Computed values

HSE06 (relaxed in HSE06) predicts that nitrogen substituting for oxygen in amorphous indium gallium zinc oxide (In:Ga:Zn = 2:2:1) (at an O site originally bonded to Ga at 1.79 Å, In at 2.10 Å, In at 2.12 Å) (remark: a learned potential made the glass; not checked against measurements, and a related check on crystals missed; the RPA puts such levels lower in energy; one site in one model) has a transition level ε(-/+) measured down from the CBM of 1.14 eV.
RPBE at r2SCAN's lattice gives the (Cl<sub>i</sub>–C<sub>Si</sub>) defect complex in diamond cubic elemental silicon (charge -1, Cs but nearly C3v symmetry, local vibrational mode: the highest of 3) an ω<sub>harm</sub> (64-site cell, 1 k-point) of 698 cm^-1.